Computed values

compound	space group	system	theory	remark	result
MgHfPd(001) surface	P4/nmm	-	RPBE	-	RPBE-calculated hydrogen adsorption energy ΔE_H* -0.07 eV; CO adsorption energy (RPBE) -0.49 eV; H adsorption energy minus CO adsorption energy (RPBE) 0.43 eV
Sm₄RhSn₄	C2/m	-	r2SCAN meta-GGA	-	modulus of elasticity in shear 38 GPa; tensile modulus 97 GPa
Zn₂Ge₃O₈(112̄) surface	Cc	-	r2SCAN meta-GGA	may be polar	surface formation energy 1.22 J/m^2
TiPt₂Cd	Pmmn	-	r2SCAN meta-GGA	-	enthalpy of formation -0.72 eV/atom
Co2Ga3	P-3m1	-	r2SCAN meta-GGA	-	V/N 13.5 Å^3/atom
YAgSe	Pnma	neutral silver vacancy defect (Vac_Ag), Ag-rich limit	r²SCAN+rVV10	-	E_f 0.91 eV
Hf₃Au₄Sn₄(010) surface	Cm	-	r2SCAN meta-GGA	-	E_vac − EF 4.34 eV
BaPdSe	Cmcm	-	r2SCAN meta-GGA	-	compression modulus 39 GPa
BaCaCdGa₂GeO₈	P3	-	r2SCAN meta-GGA	-	calculated density 5.26 g/cm³; E_compound − E_competing phases 48 meV/atom; cohesion energy 4.93 eV/atom
Y₂Mo₃N₆(0001) surface	P6₃/mcm	-	r2SCAN meta-GGA	may be polar	surface formation energy 3.93 J/m^2
TlGeAsO₆	P312	-	HSE06 hybrid DFT	-	calculated energy gap 2.38 eV
wurtz-stannite Cu₂FeSiS₄	-	-	r2SCAN meta-GGA	-	total magnetic moment per atom 0.00 Bohr magnetons per atom
PdSbO₄(010) surface	Cmmm	-	r2SCAN meta-GGA	-	E_vac − EF 6.58 eV
cubic spinel CuIn₅S₈	-	-	r2SCAN meta-GGA	-	enthalpy of formation -0.74 eV/atom
ScHf₇Pt₈Ge₈	F4̄3m	neutral hafnium vacancy defect (Vac_Hf)	r2SCAN meta-GGA	-	change in total supercell magnetisation on introducing a vacancy 0.00 μ_B
GaTe	R3m	-	the study of doping limits (r²SCAN+rVV10, against HSE06's band edges)	-	lowest Fermi level attainable by p-type doping, referenced to the VBM -1.22 eV